Relaxed structures from a DFT study of the gas-phase protolysis Pt(CH3)3Cp + CH3C(O)OH → Pt(CH3C(O)O)(CH3)2Cp + CH4

They can include metastable forms and fragments. Learned potentials proposed many of the starting structures.

A free molecule (9 C, 14 H, 2 O and 1 Pt atoms, singlet), relaxed in ωB97X-D3(BJ):
26
pbc="F F F"
Pt -0.537 -0.039 -0.218
C 0.426 0.537 -1.929
H 1.104 -0.261 -2.254
H 1.011 1.433 -1.68
H -0.298 0.758 -2.726
C -0.914 -1.759 -1.257
H 0.044 -2.226 -1.517
H -1.495 -1.553 -2.168
H -1.48 -2.439 -0.603
C 3.439 -0.951 1.022
H 3.856 -1.316 0.071
H 3.229 -1.831 1.648
H 4.169 -0.298 1.517
C 2.157 -0.187 0.744
O 2.052 1.015 0.943
O 1.208 -0.959 0.271
C -0.948 1.534 1.496
H -0.141 1.958 2.09
C -1.678 0.318 1.804
H -1.542 -0.296 2.694
C -2.587 0.078 0.761
H -3.276 -0.763 0.685
C -2.374 1.084 -0.261
H -2.971 1.213 -1.163
C -1.413 2.031 0.272
H -1.042 2.916 -0.242

The products' complex (10 C, 18 H, 2 O and 1 Pt atoms, singlet), relaxed in ωB97X-D3(BJ):
31
pbc="F F F"
Pt -0.483 0.511 -0.52
C -0.352 -2.806 1.736
H -1.414 -2.641 1.497
H -0.108 -3.866 1.577
H -0.172 -2.548 2.79
C 0.326 1.269 -2.239
H 0.94 2.132 -1.947
H -0.466 1.577 -2.936
H 0.963 0.511 -2.714
C -0.909 -1.114 -1.689
H -1.472 -1.838 -1.083
H 0.04 -1.568 -2.003
H -1.501 -0.828 -2.57
C -2.36 1.536 -0.304
H -3.051 1.692 -1.132
C -1.394 2.495 0.194
H -1.116 3.429 -0.294
C -0.784 1.948 1.33
H 0.06 2.373 1.87
C -1.426 0.68 1.625
H -1.167 0.014 2.447
C -2.426 0.459 0.665
H -3.08 -0.41 0.602
C 3.589 -0.423 0.356
H 4.355 0.208 0.825
H 3.927 -0.737 -0.644
H 3.433 -1.335 0.951
C 2.284 0.342 0.23
O 2.175 1.516 0.553
O 1.318 -0.4 -0.257
H 0.273 -2.177 1.086
